Compound	Space group	Case	lab value	Functional	Remark	Result
orthorhombic MoReS2Te2	Imm2, no. 44	-	-	DFT-PBEsol	-	cell length a 6.938 Å; b 7.219 Å; lattice constant c 10.17 Å; volumetric mass density 7.846 g cm⁻³; nearest-neighbor distance averaged over all atoms 2.480 Å; minimum atomic pair distance r_min 2.334 Å
Re2B	I4/mcm	-	-	DFT (LDA)	-	mean density of states in a window of roughly ±0.2 eV centred on EF 0.426 states/eV per atom
Co2PtNiSi4	Pm	Al substituting for Si (site 1 of 4), 6.25% Al	-	DFT-r2SCAN	-	mean density of states in a window of roughly ±0.4 eV centred on EF 0.247 states/eV per atom
B6P	R-3m	-	-	DFT-HSE06	-	calculated direct gap Eg,dir 3.484 eV
triclinic CaAl2Ga2O7	P-1, no. 2	-	-	DFT-PBE	-	average distance from Al to its 4 nearest neighbors 1.783 Å
monoclinic ordered Ga0.6Al0.4P0.8As0.2	Cm, no. 8	-	-	DFT-PBEsol	-	lowest q = 0 optical phonon frequency ν_opt (minus sign if imaginary) 76.59 cm⁻¹
cubic Pt	Fm-3m, no. 225	(110) surface plane, slab thickness = 9.7 Å	work function = 5.53 eV (single crystal, (110) face, recommended from several methods)	DFT-r2SCAN	-	work function Φ 5.2 eV
rhombohedral ordered HgS0.6Te0.4	R3m, no. 160	(11-20) surface plane, slab thickness = 6.6 Å	-	DFT-PBE	-	surface energy per unit area 0.1 J m⁻²
LiZrNbCu	Pmm2	-	-	DFT-PBE	-	ΔEf 0.2 eV per atom
PbSe	-	two-dimensional crystal	-	DFT-HSE06	doubtful	conduction band minimum below the vacuum level 4.4 eV
L10 PtNi	P4/mmm	(110) surface, 9.5 Å film	-	MEAM (force field)	-	surface energy per unit area 2.2 J m⁻²
orthorhombic BaZnF4	Cmc21, no. 36	(010) surface plane, slab thickness = 21.8 Å	-	DFT-PBEsol	-	ionization energy 7.3 eV
monoclinic Al4SnO8	C2/m, no. 12	-	-	HSE03	-	calculated largest gap near EF 5.122 eV; calculated highest occupied to lowest unoccupied eigenvalue gap 5.122 eV
η2-AlCu	C2/m, no. 12	-	-	DFT-PBEsol	-	mean density of states in a window of roughly ±0.2 eV centred on EF 0.205 states/eV per atom
face-centered cubic Zn	-	(001) surface plane, slab thickness = 7.7 Å	Zn (P63/mmc): work function = 4.27 eV (photoelectric threshold)	DFT-PBE	doubtful: the k-mesh, or the interpolation on it, may be too coarse	work function Φ 4.3 eV
L12 Pd3Fe	Pm-3m	-	-	DFT-PBEsol	-	atomic volume 14 A^3/atom
cubic NiAs2	Fm-3m, no. 225	-	-	DFT-PBE	-	lowest q = 0 optical phonon frequency ν_opt (minus sign if imaginary) 155.8 cm⁻¹
trigonal ordered Cd0.5Zn0.5O	P3m1, no. 156	(11-20) surface plane, slab thickness = 6.9 Å	-	DFT-PBE	-	conduction band minimum below the vacuum level 4.9 eV
tetragonal WTiO4	I-4m2, no. 119	(100) surface plane, slab thickness = 3.9 Å	-	DFT-PBEsol	-	work function Φ 4.0 eV
monoclinic Si6GeCSn4	C2, no. 5	-	-	PET-OMAD-S (machine-learned potential)	-	atomic volume 22 A^3/atom
SnGeSc2Sb2S8	C222	-	-	DFT-PBEsol	-	volumetric mass density 4.198 g cm⁻³; nearest-neighbor distance averaged over all atoms 2.586 Å; cell length a 7.590 Å; b 10.71 Å; lattice constant c 7.605 Å; average distance from Sn to its 6 nearest neighbors 2.803 Å
Ti4Si3Ge	Cmmm	-	-	DFT-PBE	-	ΔEf -0.5 eV per atom
HfZrSe2Te2	Pm	sheet, 1 layer	-	PBE+D3(BJ)	-	mean density of states in a window of roughly ±0.2 eV centred on EF 0.209 states/eV per atom
tetragonal RuCoSi2	P4/mmm, no. 123	(110) surface plane, slab thickness = 6.1 Å	-	RPBE	doubtful: it includes the strain energy of another functional's geometry	surface energy per unit area 1.0 J m⁻²